| Compound | Symmetry | System | Theory | Remark | Result |
|---|---|---|---|---|---|
| cubic Sc$_{3}$SiC | Pm$\bar{3}$m, #221 | As replacing Si, sublattice concentration 1/7 | HSE06 | - | substitution energy E$_{sub}$ -0.39 eV |
| rhombohedral B$_{4}$PAs$_{2}$Sb (11$\bar{2}$0) surface | R3m, #160 | film 3.4 angstroms in thickness | HISS+SOC | - | VBM depth below vacuum 6.23 eV |
| YZrZn2 | - | (110) film, about 7 Å thick (on the ordered crystal's own axes), with La for the outermost Y | vdW-DF3-opt1 | - | D(E) averaged from about 0.2 eV below to about 0.2 eV above E$_{F}$ 1.101 states/eV per atom |
| cubic Fr$_{2}$CoF$_{6}$ | Fm$\bar{3}$m, #225 | Cs replacing Fr, 25% Cs doping | r²SCAN | - | net μ$_{spin}$ per cell 9.999 Bohr magnetons; maximum local spin moment 3.447 Bohr magnetons |
| tiemannite (HgSe) | - | Sc replacing Hg, sublattice concentration 1/16 | SCAN+rVV10 | doubtful: it includes the strain energy of another functional's geometry | substitution energy E$_{sub}$ -2.95 eV |
| D024 TiPd3 | P63/mmc | V substituting for Ti (site 2 of 2), 1 in 12 | r2SCAN+rVV10 | doubtful: the run may have ended in a false, metastable or unconverged electronic or spin state | D(E) averaged from about 0.4 eV below to about 0.4 eV above E$_{F}$ 0.352 states/eV per atom; spin polarization P close to the Fermi level 25.30 %; net μ$_{spin}$ per cell 2.514 Bohr magnetons; maximum local spin moment 2.117 Bohr magnetons |
| monoclinic TaNbN (010) surface | P2$_{1}$/m, #11 | film 9.3 angstroms in thickness | optB88-vdW | - | work function Φ 3.45 eV |
| cubic MgBe$_{3}$Te$_{4}$ | P$\bar{4}$3m, #215 | - | r²SCAN | - | harmonic mean of the directional hole effective masses 0.352 m₀; highest phonon frequency at q = 0 for the cell used in the calculation 479.1 cm^-1; mixing energy relative to BeTe and MgTe in the F$\bar{4}$3m structure 67.34 meV per atom |
| tetragonal Ni$_{3}$Cd$_{4}$ | I4/mmm, #139 | - | PBEsol | - | volume per atom 15.3 Å³/atom |
| orthorhombic Ca$_{2}$Ag$_{3}$AlSn$_{4}$ | C222, #21 | Pb replacing Sn (site 3 of 3), sublattice concentration 1/12 | PBEsol | - | D(E) averaged from about 0.4 eV below to about 0.4 eV above E$_{F}$ 0.224 states/eV per atom |
| hexagonal NiGe (10$\bar{1}$0) surface | P6/mmm, #191 | film 14.3 angstroms in thickness | LDA | doubtful: it includes the strain energy of another functional's geometry | surface energy per unit area 1.68 J/m2 |
| SnPbSi4Ge6 | C2 | - | B3PW91 | doubtful: it includes the strain energy of another functional's geometry | mixing energy relative to SnSi$_{2}$Ge$_{3}$ and PbSi$_{2}$Ge$_{3}$ in the C2221 structure 0.845 meV per atom |